Calculated properties

Formula & Space group & Method & Remark & E$_{surf}$ [J/m^2] \\
\hline
Zn$_{6}$In$_{5}$GaAs$_{6}$Te$_{6}$(100) surface & Pm, monoclinic & r2SCAN+rVV10 & - & 0.42 \\
GdAg$_{11}$GaAs$_{3}$Se$_{16}$(001) surface & Cm, monoclinic & r2SCAN meta-GGA & may be polar & 0.18 \\
Rb$_{7}$Ce$_{4}$GdS$_{12}$(131) surface & P2/m, monoclinic & r2SCAN+rVV10 & - & 0.44 \\
Li$_{2}$Ta$_{5}$Ru$_{3}$Ir$_{3}$Al$_{2}$Sn$_{3}$(001) surface & C2, monoclinic & r2SCAN meta-GGA & - & 2.15 \\